With PBE, we obtain for Ti3Cr2N5 (C2/m) (+0.8% biaxial strain in the (010) plane) a magnetic moment per atom of 0.42 μB/atom.
With WC, we obtain for RhCo (P3m1) (P3m1 order with 38% unlike pairs) a magnetic moment per atom of 1.04 μB/atom.
With WC, we obtain for rubidium nickel chloride (RbNiCl$_{3}$) (P6$_{3}$/mmc) (-3% biaxial strain in the (0001) plane) a magnetic moment per atom of 0.40 μB/atom.
Calculations on ZrFeH2 (Cmmm) with PBE yield a magnetic moment per atom of 0.11 μB/atom.
With LDA, we obtain for CoNi$_{2}$Ru intermetallic (Cmmm) a magnetic moment per atom of 0.72 μB/atom.
With PBE, we obtain for Mn2CoFeGe2 (P-6m2) a magnetic moment per atom of 0.97 μB/atom.
Calculations on rubidium potassium nickel oxide (Rb$_{2}$K$_{4}$Ni$_{2}$O$_{5}$) (P4$_{2}$/mnm) with PBE+U yield a magnetic moment per atom of 0.00 μB/atom.
Calculations on copper fluoride (Cu$_{2}$F$_{3}$) (R$\bar{3}$c) with r²SCAN yield a magnetic moment per atom of 0.20 μB/atom.
With PBEsol, we obtain for titanium cobalt germanide (TiCoGe) (P$\bar{6}$2m) a magnetic moment per atom of 0.05 μB/atom.
With AM05, we obtain for MgCoO2 (Pmn21) a magnetic moment per atom of 0.75 μB/atom.
With LDA, we obtain for W$_{3}$VS$_{7}$Se (P3m1) (+2.4% biaxial strain in the (0001) plane) a magnetic moment per atom of 0.01 μB/atom.
With PBE, we obtain for strontium cadmium ruthenium oxide (SrCdRuO$_{4}$) (I4mm) (remark: doubtful) a magnetic moment per atom of 0.03 μB/atom.